N on O's site next to Ta on Hf's site in HfO2 (Pca21) (charge +1, spin 1/2, on the O site with 3 Hf at a mean 2.10 Å, about C1 symmetry, nucleus: Hf with 6 O at 2.03 to 2.24 Å and 1 N at 2.26 Å, 2.26 Å from the atom with the most spin) was studied in DD-PBE0 on HSE06 geometries (remark: hardly checked against measurements for such a metal; the electron may be partly the host's own; the isotropic part lacks core polarization), where its isotropic component of the ¹⁷⁷Hf hyperfine tensor equals -17.1 MHz and its ¹⁷⁷Hf anisotropic hyperfine parameter b (A∥ = a + 2b) equals -0.37 MHz. P on Si's site next to Ti on Hf's site in HfSiO4 (I41/amd) (charge -3, spin 1, about C1 symmetry, nucleus: Hf with 8 O at 2.11 to 2.35 Å, 3.55 Å from the atom with the most spin) was studied in DD-PBE0 on HSE06 geometries (remark: hardly checked against measurements for such a metal; the isotropic part lacks core polarization), where its isotropic component of the ¹⁷⁷Hf hyperfine tensor equals 4.72 MHz and its ¹⁷⁷Hf anisotropic hyperfine parameter b (A∥ = a + 2b) equals -0.12 MHz. The Hf(Al)-v(N) associate in AlN (charge -1, spin 1/2, about C1 symmetry, nucleus: Hf with 4 N at 2.09 to 2.93 Å, part of the defect and with the most spin) was studied in PBEsol on HSE06 geometries (remark: hardly checked against measurements for such a metal; the orbital term is left out, and may be large; the isotropic part lacks core polarization), where its isotropic component of the ¹⁷⁷Hf hyperfine tensor equals 27.2 MHz and its ¹⁷⁷Hf anisotropic hyperfine parameter b (A∥ = a + 2b) equals 28.1 MHz. Within HSE, the Y(Hf)-Y(Zr) associate in HfZrO4 (Pc) (polar orthorhombic phase, Hf and Zr in alternate (001) planes, charge -1, spin 1/2, about C1 symmetry, nucleus: Hf with 7 O at 2.06 to 2.22 Å, 2.12 Å from the atom with the most spin) (remark: this charge is never the stable one; the isotropic part lacks core polarization) is found to have an isotropic component of the ¹⁷⁷Hf hyperfine tensor of -18.6 MHz and a ¹⁷⁷Hf anisotropic hyperfine parameter b (A∥ = a + 2b) of -0.64 MHz.